{"compound": "amorphous Ga-Zn oxide (Ga:Zn = 1:5)", "system": "O atom (neighbours Ga at 1.85 Å (which has 4 O), Zn at 1.98 Å (4 O), Zn at 1.98 Å (4 O), Zn at 2.33 Å (5 O)), defect-free, quenched sample 7, 1 eV broadening, energy scale calibrated to ZnO's measured peak", "method": "r²SCAN with half a core hole", "remark": "such values missed their lab check; a learned potential made the glass", "oxygen K-edge photoabsorption onset (defined by σ reaching 0.25 Mb) [eV]": 532.21, "E_centroid (O K-edge XAS, 528–548 eV) [eV]": 538.85, "O K-edge NEXAFS peak position (1st of 2) [eV]": 536.1, "energy position of oxygen K-edge XANES peak 2 of 2 [eV]": 544.3}
{"compound": "Si(001) with an overlayer of Si3N4", "system": "N atom (bonded to 3 Si at 1.74 to 1.79 Å; 2.7 Å from the defect's centre; 0.4 Å into the Si from the interface) at an N vacancy with added 2 F (charge 0; spin moment 1 μB; at the interface) in a stack", "method": "PBEsol ΔSCF on HSE06 geometries", "remark": "atoms' shifts narrowly missed their lab check; one small model of the interface; the mean of any spin-split line; includes this model's interface dipole", "N 1s core-electron binding energy shift (ΔCEBE), zeroed at the interior average of the amorphous Si3N4 film without the defect [eV]": -0.31}